Computed values

Task: estimate the ωB97M-V/SMD//B3LYP-D4 result for the forward reaction of the aqueous equilibrium SiF3(Si(GeH3)2(SiH3)) + H2O ⇌ SiF3(OH) + SiH(GeH3)2(SiH3) (1 mol dm⁻³ in pure water, undissociated forms, no explicit solvent) (remark: checked against only a few measurements).
Answer: free-energy change ΔG from reactants to products at 25 °C -104.0 kJ mol⁻¹ and E_el(products) − E_el(reactants) -81.2 kJ mol⁻¹

Task: estimate the ωB97M-V/SMD//B3LYP-D4 result for the aqueous reaction SiH3(CH3) + HF → SiH2F(CH3) + H2 (undissociated molecules at 1 mol/L in pure water, no explicit solvent) (remark: checked against only a few measurements; the continuum hydrates HF too weakly).
Answer: free-energy change ΔG from reactants to products at 25 °C -102.1 kJ mol⁻¹ and E_el(products) − E_el(reactants) -98.1 kJ mol⁻¹

Task: estimate the ωB97M-V/SMD//B3LYP-D4 result for the formation of SiHF3 and Si(OH)4 from H2O and Si(OH)3(SiF3) in aqueous solution (1 mol dm⁻³ in pure water, undissociated forms, no explicit solvent) (remark: checked against only a few measurements).
Answer: free-energy change ΔG from reactants to products at 25 °C -138.6 kJ mol⁻¹ and E_el(products) − E_el(reactants) -122.4 kJ mol⁻¹

Task: estimate the ωB97M-V/C-PCM//B3LYP-D4 result for the reaction H3PO4 + Ti(OH)3(OSiF3) → SiF3(OP(O)(OH)2) + Ti(OH)4 in aqueous solution (1 mol dm⁻³ in pure water, undissociated forms, no explicit solvent) (remark: checked against only a few measurements).
Answer: free-energy change ΔG from reactants to products at 25 °C 41.1 kJ mol⁻¹

Q: What does ωB97M-V/C-PCM//B3LYP-D4 give for the aqueous reaction H3PO4 + Al(OH)2(NHAlCl2(H2O))(H2O) → P(O)(OH)2(OAlCl2(H2O)) + Al(OH)2(NH2)(H2O) (1 mol dm⁻³ in pure water, undissociated forms, no explicit solvent) (remark: checked against only a few measurements)?
A: The free-energy change ΔG from reactants to products at 25 °C is -55.8 kJ mol⁻¹.

Task: estimate the ωB97M-V/C-PCM//B3LYP-D4 result for the formation of H2SO4 and SiH(OSiH3)3 from S(O)2(OH)(OOH) and SiH(SiH3)(OSiH3)2 in aqueous solution (1 mol dm⁻³ in pure water, undissociated forms, no explicit solvent) (remark: checked against only a few measurements).
Answer: free-energy change ΔG from reactants to products at 25 °C -575.1 kJ mol⁻¹

Task: estimate the ωB97M-V/C-PCM//B3LYP-D4 result for the formation of H2SO4 and Ge(GeH3)3(OGeH3) from S(O)2(OH)(OOH) and Ge(GeH3)4 in aqueous solution (1 mol dm⁻³ in pure water, undissociated forms, no explicit solvent) (remark: checked against only a few measurements).
Answer: free-energy change ΔG from reactants to products at 25 °C -343.7 kJ mol⁻¹

Task: estimate the ωB97M-V/SMD//B3LYP-D4 result for the aqueous reaction HF + Ge(OH)(GeH3)2(OGeH3) → GeH3(OH) + GeF(OH)(GeH3)2 (undissociated molecules at 1 mol/L in pure water, no explicit solvent) (remark: checked against only a few measurements; the continuum hydrates HF too weakly).
Answer: free-energy change ΔG from reactants to products at 25 °C -38.5 kJ mol⁻¹ and E_el(products) − E_el(reactants) -30.9 kJ mol⁻¹

Task: estimate the r²SCAN-D4/SMD//B3LYP-D4 result for the formation of SnF3(OOH) and Sn(OH)4 from H2O2 and Sn(OH)3(OSnF3) in aqueous solution (1 mol dm⁻³ in pure water, undissociated forms, no explicit solvent) (remark: checked against only a few measurements).
Answer: free-energy change ΔG from reactants to products at 25 °C 17.4 kJ mol⁻¹

Q: What does r²SCAN-D4/SMD//B3LYP-D4 give for the reaction in water with H2O2 and Si(OH)3(NHSi(OH)3) as reactants and Si(OH)3(NH2) and Si(OH)3(OOH) as products (1 mol dm⁻³ in pure water, undissociated forms, no explicit solvent) (remark: checked against only a few measurements)?
A: The free-energy change ΔG from reactants to products at 25 °C is -20.8 kJ mol⁻¹.

Task: estimate the ωB97M-V/SMD//B3LYP-D4 result for the formation of SiF3(ONH2) and H2 from SiHF3 and NH2OH in aqueous solution (1 mol dm⁻³ in pure water, undissociated forms, no explicit solvent) (remark: checked against only a few measurements).
Answer: free-energy change ΔG from reactants to products at 25 °C -66.9 kJ mol⁻¹ and E_el(products) − E_el(reactants) -65.8 kJ mol⁻¹

Task: estimate the PBE0-D3(BJ)/SMD//B3LYP-D4 result for the formation of AlCl3(H2O) and SbH3 from HCl and AlCl2(SbH2)(H2O) in aqueous solution (1 mol dm⁻³ in pure water, undissociated forms, no explicit solvent) (remark: checked against only a few measurements).
Answer: free-energy change ΔG from reactants to products at 25 °C -98.9 kJ mol⁻¹

Task: estimate the DLPNO-CCSD(T)/CBS//B3LYP-D4 plus ωB97M-V/SMD solvation result for the reaction producing Ga(OH)2(NH2)(H2O) plus GaCl3(H2O) from Ga(OH)2(NHGaCl2(H2O))(H2O) and HCl in aqueous medium (1 mol dm⁻³ in pure water, undissociated forms, no explicit solvent) (remark: checked against only a few measurements).
Answer: free-energy change ΔG from reactants to products at 25 °C -59.8 kJ mol⁻¹